formula	symmetry	functional	result
Fe2GeI8	C2/m	HSE06	size of the largest magnetic moment inside any iron atomic sphere 3.85 μB; size of the largest magnetic moment inside any iodine atomic sphere 0.15 μB
Ba<sub>5</sub>Sr<sub>4</sub>In<sub>4</sub>	Cm	r2SCAN	maximum sphere-projected spin moment 0.13 μB
Mg<sub>2</sub>Bi	I4/mmm	r2SCAN	principal EFG component V<sub>zz</sub> at the Bi site -10.8 ×10²¹ V/m²; η<sub>Q</sub>(Bi) 0.00; Bi quadrupolar coupling constant C<sub>Q</sub> (absolute value) 110 MHz; highest zero-field quadrupole resonance frequency of the Bi nuclei 18.3 MHz
CsPd(SO<sub>4</sub>)<sub>2</sub>	P-1	HSE06	size of the largest magnetic moment inside any palladium atomic sphere 0.44 μB